DFT results

RPBE//r2SCAN+rVV10 predicts that the ligand transfer F* + HI → I* + HF, which hands I to a top Li atom (originally bonded to 5 F) on LiF(100) (1.18 nm² cell) (remark: r2SCAN+rVV10 missed its lab check on barriers; no saddle was found; the ligand ends on another atom) has an intrinsic activation energy (relative to the adsorbed reactant) of 0.57 eV.

r2SCAN+rVV10 predicts that the etch step (*N)(*O)2Si(NH2) + HCl(g) → (*O)2SiCl(NH2) + *NH (HCl breaking the Si-N back bond) on a-Si2N2O with coverages of 1.7 nm⁻² for NH2, 3.4 nm⁻² for OH and 3.4 nm⁻² for NH (fourfold-coordinated Si, initially 1.63/1.64 Å from its O neighbors and 1.71/1.72 Å from its N neighbors, 1.72 Å bond dissociates, 1.18 nm² simulation cell) (remark: this method missed its lab check on barriers; a proton is already shared or passed in the adsorbed state; its edge-sharing tetrahedra may be unusually reactive; one patch of a glass that a learned potential made; one site of one small amorphous model; the surface is metastable, as it has a lower form) has an energy barrier from the adsorbed reactants to the transition state of 1.37 eV.

r2SCAN+rVV10 gives the etch step (*N)3SiF + HF(g) + HF(g) → (*N)2SiF2 + *NH + HF(g) (HF breaking the Si-N back bond, with a second HF as the proton's relay) on amorphous Si3N4 with 4.3 NH2 and 4.3 NH per nm² (at the Si that starts bonded to F at 1.60, N at 1.73, N at 1.76 and N at 1.78 Å, whose 1.78 Å bond breaks, 1.16 nm² cell) (remark: this method missed its lab check on barriers; a higher saddle may lie on the way; a proton is already shared or passed in the adsorbed state; its edge-sharing tetrahedra may be unusually reactive; one patch of a glass that a learned potential made; one site of one small amorphous model; the surface is metastable, as it has a lower form) an energy barrier from the adsorbed reactants to the transition state of 0.82 eV.

HSE06-D3(BJ)//r2SCAN+rVV10 gives the reaction O-Co(C5H5)* + H2S → O-Co(SH)* + CpH (co-reactant's ligand exchange; following O-H* + CoCp2 → O-Co(C5H5)* + CpH; the grafted Co is bonded to one O and one OH of the surface) on hydroxylated (101) surface of α-cristobalite SiO2, 4.9 OH nm⁻², all single silanols (A = 1.63 nm² per surface cell) (remark: r2SCAN+rVV10 missed its lab check on barriers; a higher saddle may lie on the way; a spin crossing wasn't calculated; the reference surface isn't in its lowest form) an activation barrier from the adsorbed state of 0.98 eV, an E_a,rev (from adsorbed products) of 0.64 eV and an overall kinetic barrier for reaction and desorption (largest cumulative climb between any state and a later one) of 0.98 eV.

HSE06-D3(BJ)//r2SCAN+rVV10 with a ωB97M-V cluster correction gives the etch step (*Si)SiI3 + I(g) → *Si• + SiI4(g) (I• breaking the last Si-Si back bond; once the site has reacted with 2 HI) on mono-H-terminated Si(111), one H per top-layer Si (surface area of 1.15 nm² per cell) (remark: r2SCAN+rVV10 missed its lab check on barriers; its electronic state is in doubt; other bonds change too; semilocal DFT tends to lower or remove radicals' barriers; the path was followed in a higher electronic state) an intrinsic activation energy (relative to the adsorbed reactant) of 1.46 eV and a reverse activation barrier relative to the adsorbed products of 2.77 eV.

r2SCAN+rVV10 gives the etch step *Zn + *OH + HBr(g) → *Zn-Br + H2O(g) (HBr turning OH into H2O) on hydroxylated wurtzite ZnO(10-10), with 3.0 terminal OH, 3.0 bridging OH and 3.0 H2O per nm² (simulation cell of 1.34 nm²) (remark: not checked against measurements; no saddle was found) an activation energy relative to the start of the reaction path of 0.00 eV and an overall barrier height (greatest energy of any state above any preceding one, desorption steps included) of 0.56 eV.

rev-vdW-DF2//r2SCAN+rVV10 gives the reaction PH2* → PH* + H* (decomposition of an adsorbed fragment; the group's H moves to a surface As atom that is three or more bonds from its site) at two bonded surface atoms (In-PH2 and As-H) on otherwise clean InAs(110) surface (A = 1.57 nm² per surface cell) (remark: r2SCAN+rVV10 missed its lab check on barriers; the surface rearranged as it relaxed) an activation energy of 1.34 eV and a reverse barrier of 0.25 eV.

rev-vdW-DF2//r2SCAN+rVV10 gives the reaction PH3(g) → PH2* + H* (dissociative adsorption; PH2 goes to the Ga atom and H to the Sb atom) at two bonded surface atoms (bare Ga and bare Sb) on bare GaSb(110) (A = 1.58 nm² per surface cell) (remark: r2SCAN+rVV10 missed its lab check on barriers) an activation barrier from the adsorbed state of 1.32 eV, an apparent activation energy (TS relative to the separated reactants) of 0.69 eV and a reverse barrier of 0.64 eV.

RPBE//r2SCAN+rVV10 gives the ligand transfer F* + SiCl3(CH3) → Cl* + SiFCl2(CH3), which hands Cl to a top Hf atom (originally bonded to 6 F) on amorphous form of HfF4 (surface area of 1.39 nm² per cell) (remark: r2SCAN+rVV10 missed its lab check on barriers; one site of one small amorphous model) an intrinsic activation energy (relative to the adsorbed reactant) of 0.76 eV, an energy of the transition state relative to the isolated reactants of 1.07 eV, a reverse activation barrier relative to the adsorbed products of 0.68 eV and an overall barrier height with desorption, max(E_j − E_i) for state j after state i of 1.07 eV.

r2SCAN+rVV10 predicts that the etch step (*Ge)2(*GeH)Si(OH) + HF(g) + HF(g) → (*Ge)2SiF(OH) + *GeH2 + HF(g) (HF breaking the Si-Ge dimer bond, with a second HF as the proton's relay) on Si0.5Ge0.5(100) fully covered by OH–Si–Ge–H dimers, with the adsorbates on alternating sides of the row (Si site with initial bond lengths Si-O 1.66 Å and Si-Ge 2.39, 2.39, 2.46 Å, breaking the 2.46 Å bond, 1.22 nm² cell) (remark: this method missed its lab check on barriers; a higher saddle may lie on the way; one random arrangement of the alloy) has an energy barrier from the adsorbed reactants to the transition state of 1.54 eV, an E(TS) − E(separated reactants) of 0.11 eV and an E_a,rev (from adsorbed products) of 2.03 eV.

rev-vdW-DF2 on r2SCAN+rVV10 geometries gives the reaction Ga-O + CH3OH → Ga-OCH3 + H-O of one molecule with one Ga-O bond in vitreous InGaZnO4 (typical 1.86 Å reacting bond, attacked Ga 5-fold coordinated by O, leaving O bound to 2 Ga, 1 In and 1 Zn at 91°, 100° and 158° to the bond) (remark: barely checked against measurements; a learned potential made the glass; other bonds change too; probably about 0.2 eV too low, to judge by coupled cluster on molecules; the search is unsure in glasses with a metal; the attacked bond doesn't fully break) an activation energy E_a from the lowest-energy pre-reaction state at the bond of 0.92 eV.

HSE06-D3(BJ)//r2SCAN+rVV10 gives the reaction CCl4(g) → CCl3* + Cl* (dissociative adsorption; CCl3 goes to the As atom and Cl to the Ga atom) at the two atoms of one dimer (bare Ga and bare As) on clean GaAs(001)-c(4×4)α (the dimer is the middle one of its block, 1.28 nm² cell) (remark: r2SCAN+rVV10 missed its lab check on barriers) an activation barrier from the adsorbed state of 0.64 eV, an apparent activation energy (TS relative to the separated reactants) of -0.08 eV, a reverse barrier of 1.99 eV and an overall barrier height, largest energy difference between any state and a later, higher one of 0.64 eV.